First-principles data

Calculations on Zr$_{2}$Be$_{17}$ [R$\bar{3}$m] with DFT (r2SCAN) yield a colour CIELAB (L*) of 77, a colour CIELAB (a*) of 0.00, a colour CIELAB (b*) of 3 and a colour CIELAB (C*) of 3. With r2SCAN+U, we obtain for Co$_{3}$Nb(PO$_{4}$)$_{4}$ [Pm] a formation energy of -2.21 eV/atom.